{"compound": "tetragonal BaO3Ti", "space_group": "P4mm, tetragonal", "system": "point defect S_O, Wyckoff 1b site, 2-fold coordinated by Ti, mean neighbour distance 2.05 Å", "method": "r2SCAN with HSE06 band edges", "remark": "the perfect host is probably unstable at 0 K; the host's gap is unsure", "transition level above valence band (+3/+2) [eV]": 0.68, "transition level below conduction band (+3/+2) [eV]": 2.62, "transition level above valence band (+2/0) [eV]": 1.26, "transition level below conduction band (+2/0) [eV]": 2.04}
{"compound": "monoclinic GaAl7N8 (gallium aluminum nitride)", "space_group": "Cm, monoclinic", "system": "point defect Si_N, chemically ordered alloy, host site 2a with 3 Al/1 Ga coordination, d_avg = 1.91 Å", "method": "r2SCAN with HSE06 band edges + a polaron self-interaction correction", "remark": "may be too deep; the host's gap may be too narrow; this method missed its lab check", "transition level above valence band (0/-1) [eV]": 2.92, "transition level below conduction band (0/-1) [eV]": 2.31}
{"compound": "4H-CSi", "system": "As_Si–O_C complex, lowest-energy configuration for each charge state", "method": "r²SCAN", "remark": "not checked against measurements", "transition level above valence band (+2/+1) [eV]": 0.24, "pressure coefficient of the transition level's height above the valence band (+2/+1) [meV/GPa]": 4, "pressure coefficient of the transition level's depth below the conduction band (+2/+1) [meV/GPa]": -2}
{"compound": "quartz (O2Si)", "space_group": "P3221, trigonal", "system": "N_O–F_i complex, lowest-energy configuration for each charge state", "method": "HSE06", "remark": "not checked against measurements", "transition level above valence band (0/-1) [eV]": 4.45, "pressure coefficient of the transition level's height above the valence band (0/-1) [meV/GPa]": 109, "pressure coefficient of the transition level's depth below the conduction band (0/-1) [meV/GPa]": -4}